DFT results

Q: What does r²SCAN give for non-crystalline TiO2-Nb2O5-ZrO2-SiO2 (27.7 mol% ZrO2, 22 mol% SiO2 and 15.6 mol% Nb2O5, balance TiO2) (remark: a learned potential made the glass)?
A: The static relative permittivity is 19.846.